Computed values

Crystal; Case; Functional; Remark; Surface work function prior to functionalisation [eV]
pristine (0001) facet of Co; ordered monolayer of the phosphonic acid C8H19O3P (R-PO(OH)2 → RPO3H* + ½ H2, R = octyl), 1-molecule cell, 3.81 molecules/nm²; optB88-vdW on rev-vdW-DF2 geometries; "not checked against measurements; noisy by about 0.05 eV"; 5.23
bare Au(111); ordered monolayer of the thiol C7H8S (R-SH → RS* + ½ H2, R = benzyl), 3.43 molecules per nm², 1 per cell; r2SCAN+rVV10 on rev-vdW-DF2 geometries; "not checked against measurements; without the herringbone reconstruction"; 5.26
pristine (110) facet of W; ordered monolayer of the alkyne C8H6 (R-C≡CH → RCC* + ½ H2, R = phenyl), 2-molecule cell, 4.72 molecules/nm²; optB88-vdW on rev-vdW-DF2 geometries; "not checked against measurements; noisy by about 0.05 eV"; 5.05
bare Cu(111); ordered monolayer of the thiol C4H10S (R-SH → RS* + ½ H2, R = butyl), 5.21 molecules per nm², 2 per cell; optB88-vdW on rev-vdW-DF2 geometries; "not checked against measurements; noisy by about 0.05 eV"; 5.08
pristine (110) facet of Ta; ordered monolayer of the carboxylic acid C19H38O2 (R-COOH → RCOO* + ½ H2, R = octadecyl), 2-molecule cell, 5.21 molecules/nm²; BEEF-vdW on rev-vdW-DF2 geometries; not checked against measurements; 5.01
pristine (110) facet of Mo; ordered monolayer of the alcohol C12H26O (R-OH → RO* + ½ H2, R = dodecyl), 1-molecule cell, 4.77 molecules/nm²; optB88-vdW on rev-vdW-DF2 geometries; "not checked against measurements; noisy by about 0.05 eV"; 4.85
uncoated TiN(100) substrate; ordered monolayer of the phosphonic acid C6H7O3P (R-PO(OH)2 → RPO3* + H2, R = phenyl), 1-molecule cell, 3.74 molecules/nm²; optB88-vdW on rev-vdW-DF2 geometries; "not checked against measurements; noisy by about 0.05 eV"; 3.20
pristine (111) facet of Ir; ordered monolayer of the thiol C4H10S (R-SH → RS* + ½ H2, R = butyl), 1-molecule cell, 3.93 molecules/nm²; BEEF-vdW on rev-vdW-DF2 geometries; not checked against measurements; 5.72
pristine (0001) facet of Ru; ordered monolayer of the carboxylic acid C5H10O2 (R-COOH → RCOO* + ½ H2, R = butyl), 1-molecule cell, 3.97 molecules/nm²; optB88-vdW on rev-vdW-DF2 geometries; "not checked against measurements; noisy by about 0.05 eV"; 5.32
pristine (111) facet of Ag; ordered monolayer of the phosphonic acid C18H39O3P (R-PO(OH)2 → RPO3H* + ½ H2, R = octadecyl), 2-molecule cell, 3.97 molecules/nm²; optB88-vdW on rev-vdW-DF2 geometries; "not checked against measurements; noisy by about 0.05 eV"; 4.80